SrZrO3 (space group Pnma), +2% biaxial strain in the (001) plane / PET-OMat-S (machine-learned potential) / energy relative to the unstrained cell: 9.042 meV/atom / mean in-plane stress, positive in tension: 4.995 GPa
In₂Al₅As₄Bi₃ (space group R3m, #160), +0.8% uniaxial deformation along [1-100] / HISS / energy relative to the unstrained cell: 0.573 meV/atom / uniaxial stress, positive in tension: 0.806 GPa
2H-WS2 (space group P63/mmc), +2% uniaxial strain along [1-100] / MACE-MPA-0+D3(BJ) (machine-learned potential) / energy relative to the unstrained cell: 5.357 meV/atom / uniaxial stress, positive in tension: 4.713 GPa
B3 beryllium selenide, (001) biaxial strain, ε_∥ = +3%, ε_⊥ = 0 / GFN1-xTB (tight binding) / energy relative to the unstrained cell: 18.62 meV/atom / mean in-plane stress, positive in tension: 5.487 GPa
indium antimonide, +2.4% uniaxial deformation along [001] / PET-OMat-S (machine-learned potential) / energy relative to the unstrained cell: 1.822 meV/atom / uniaxial stress, positive in tension: 0.708 GPa
BeGeN2 (space group I-42d), +1.6% biaxial strain in the (100) plane / TM / energy relative to the unstrained cell: 4.697 meV/atom / mean in-plane stress, positive in tension: 5.318 GPa
ordered AlAs₀.₅Sb₀.₅ (space group P3m1, #156), -0.5% isotropic strain within the (0001) plane / r²SCAN / energy relative to the unstrained cell: 0.591 meV/atom / mean in-plane stress, positive in tension: -0.735 GPa
B₂NP (space group Pmn2₁, #31), -1.5% uniaxial deformation along [010] / GFN1-xTB (tight binding) / energy relative to the unstrained cell: 3.213 meV/atom / uniaxial stress, positive in tension: -7.808 GPa